Formula  Symmetry  Case  Functional  Remark  Result
Ba4 O10 Zr3  #139  P_{O} (site 3 of 4), on 1 of 20 sublattice sites  DFT-r2SCAN  doubtful  net spin moment of the cell 0.333 μB; largest spin moment on one atom 0.201 μB
Bi4Sb2S2Te7  P1  -  vdW-DF-cx  -  calculated widest gap near the Fermi level 0.242 eV; calculated gap between filled and empty levels 0.242 eV
CoNiAs  Pnma  -  DFT-HSE06  doubtful: it includes the strain energy of another functional's geometry  formation energy -0.10 eV per atom
Fe1 La2 Li1 O6  #148  S_{O}, dopant: S, 8.33%  DFT-r2SCAN  not the ground state  net spin moment of the cell 6 μB; largest spin moment on one atom 2.476 μB
FePd3  I4/mmm  (100) surface, 5.8 Å film  BLYP  -  density of states within about 0.2 eV of the Fermi level 0.973 states/eV per atom; spin polarisation near the Fermi level -58.01 %; largest spin moment on one atom 3.403 μB
Ca1 Cu2 Sr2  #127  V_{Cu}^0, 30-atom simulation cell, with respect to the elemental phases  r2SCAN+D3(BJ)-ATM  -  formation energy 0.33 eV
Ge1 Lu2 O7 Si1  #8  Sn_{Si}, on 1 of 4 sublattice sites  DFT-HSE06  -  calculated widest gap near the Fermi level 5.684 eV; calculated gap between filled and empty levels 5.684 eV
L12 VPd3  -  Ag_{V}, on 1 of 8 sublattice sites  DFT-HSE06  doubtful  net spin moment of the cell 12.99 μB